According to DFT-PBE, GeZn2O3 (#156) has a density of 5.062 g/cm³, a mean distance to the nearest neighbour of 2.027 Å, a lattice constant a of 3.297 Å, a lattice constant c of 8.760 Å and a mean distance from the Ge site to its 4 nearest neighbours of 2.239 Å.
At the DFT-PBE level, Hf2GeSiO8 (#119) (sheared by +1.5% between the [110] and [001] axes) shows a theoretical smallest direct gap of 4.883 eV.
At the MACE-MPA-0 (machine-learned potential) level, NdLaCo10 (Pmmm) (-0.5% biaxial strain in the (100) plane) shows an energy relative to the unstrained cell of 0.368 meV/atom and a mean in-plane stress, positive in tension of -0.826 GPa.
At the DFT (LDA) level, cadmium chromium selenide spinel (remark: doubtful: the gap is so narrow that the bands may be inverted) shows an electron effective mass of 0.12 electron masses.
According to DFT (LDA), sulphur (#12) (remark: doubtful) has a mean Fermi velocity of 5.781 10⁵ m/s.
At the DFT-PBEsol level, ordered Hf0.5Zr0.5O2 (#115) ((100) plane strained biaxially by -3%) (remark: without LO-TO splitting) shows a highest zone-center phonon of 692 cm⁻¹.
According to DFT-PBEsol, Re2RuPtSi2 (#31) ((010) plane strained biaxially by +0.8%) has a density of states within about 0.4 eV of the Fermi level of 0.574 states/eV per atom.
At the PW91 level, Sr2ZrRuO6 (P4/mmm) (remark: not the ground state) shows a density of states within about 0.2 eV of the Fermi level of 0.357 states/eV per atom, a spin polarisation near the Fermi level of -1.90 % and a largest spin moment on one atom of 0.956 μB.